First-principles data

We ran harmonic transition-state theory on optB88-vdW//rev-vdW-DF2 on the SiH2OH* fragmentation step giving SiH2* + OH* on an Ru(0001) slab (remark: the same calculation in rev-vdW-DF2 missed its lab check on barriers; the barrier may be far too high, as the path may not begin at the reactant's lowest pose) and found that its log10 of the reverse reaction rate per site in s⁻¹ at unit coverages and 300 °C is 8.6.

We ran transition-state theory on rev-vdW-DF2//r2SCAN+rVV10 (no better than guessing on published processes) on the initial uptake of bis(cyclopentadienyl)dimethylhafnium after the inhibitor butanal (100 Pa; a layer with a one-molecule gap in each cell wherever it stays) on bare tungsten(110) versus amorphous SiO2, OH coverage 4.1 nm⁻² (precursor pressure at the surface 10 Pa) (remark: this method missed its lab check on sticking probabilities; first steps on ideal surfaces, not a film's selectivity; one patch of a glass that a learned potential made; the limits are for a further step that takes 1 s or no time; the slab has a lower form; this approach missed its lab check on selectivity; uptake on W(110) is rough) and found that its log10 uptake-rate ratio, W(110) over SiO2, at 350 °C (lower bound) is -5.8 and its upper bound on log10 of the uptake-rate ratio, W(110) to SiO2, at 350 °C is -4.1.